SrZnAsH (#156) | r2SCAN meta-GGA | D_calc 5.12 g/cm^3 | signed distance to the hull of all other phases (positive above) -93 meV atom⁻¹ | cohesive energy 2.97 eV/atom
Li2CaSiO4 (I-42m) | r2SCAN meta-GGA | D_calc 2.97 g/cm^3 | signed distance to the hull of all other phases (positive above) -19 meV atom⁻¹ | cohesive energy 5.57 eV/atom
TiNbCSe (#164) | DFT (PBE) | D_calc 6.79 g/cm^3 | signed distance to the hull of all other phases (positive above) 45 meV atom⁻¹ | cohesive energy 6.56 eV/atom | density of states at the Fermi energy 0.50 per eV per atom
NaLu2NF4 (#15) | r2SCAN meta-GGA | D_calc 6.71 g/cm^3 | signed distance to the hull of all other phases (positive above) 152 meV atom⁻¹ | cohesive energy 5.58 eV/atom
Cs2KOsO6 (Cmcm) | r2SCAN meta-GGA | D_calc 5.25 g/cm^3 | signed distance to the hull of all other phases (positive above) 31 meV atom⁻¹ | cohesive energy 4.18 eV/atom
Sr3Al2Sn2 (#71) | DFT (PBE) | D_calc 4.09 g/cm^3 | signed distance to the hull of all other phases (positive above) -10 meV atom⁻¹ | cohesive energy 3.09 eV/atom | density of states at the Fermi energy 0.30 per eV per atom
U2ON (R-3m) | r2SCAN meta-GGA | D_calc 14.37 g/cm^3 | signed distance to the hull of all other phases (positive above) 67 meV atom⁻¹ | cohesive energy 6.71 eV/atom
La4Ga9Ge (Amm2) | r2SCAN meta-GGA | D_calc 6.68 g/cm^3 | signed distance to the hull of all other phases (positive above) 1 meV atom⁻¹ | density of states at the Fermi energy 0.25 per eV per atom
K2Te3 (potassium tritelluride) (#62) | r2SCAN+rVV10 | D_calc 4.16 g/cm^3 | cohesive energy 2.73 eV/atom
Sb2O3 (antimony(III) oxide) (#11) | r2SCAN+rVV10 | D_calc 4.89 g/cm^3 | cohesive energy 4.21 eV/atom; vs experiment: Sb2O3 (phase not stated): cohesive energy = 4.14 eV per atom (heats of formation); Sb2O3 (valentinite, Pccn): density = 5.79 g/cm³
Ti2OsPd (#225) | DFT (PBE) | D_calc 10.62 g/cm^3 | signed distance to the hull of all other phases (positive above) 70 meV atom⁻¹ | cohesive energy 6.23 eV/atom | density of states at the Fermi energy 1.08 per eV per atom
Ca3BiS3Br3 (#166) | r2SCAN+rVV10 | D_calc 4.01 g/cm^3 | signed distance to the hull of all other phases (positive above) 15 meV atom⁻¹ | cohesive energy 4.16 eV/atom
Tl2ZrCl6 (thallium zirconium chloride) (#225) | DFT (PBE) | D_calc 4.34 g/cm^3 | signed distance to the hull of all other phases (positive above) -51 meV atom⁻¹ | cohesive energy 3.64 eV/atom; vs experiment: density = 4.65 g/cm³
Rb2NiAs2 (#63) | r2SCAN meta-GGA | D_calc 4.18 g/cm^3 | signed distance to the hull of all other phases (positive above) 179 meV atom⁻¹ | cohesive energy 2.72 eV/atom | density of states at the Fermi energy 0.55 per eV per atom
Rb2CuSb (Cmcm) | DFT (PBE) | D_calc 3.95 g/cm^3 | signed distance to the hull of all other phases (positive above) 4 meV atom⁻¹ | cohesive energy 2.23 eV/atom
Sc3Ru2Si3 (#63) | r2SCAN meta-GGA | D_calc 5.20 g/cm^3 | signed distance to the hull of all other phases (positive above) 3 meV atom⁻¹ | cohesive energy 5.78 eV/atom | density of states at the Fermi energy 0.36 per eV per atom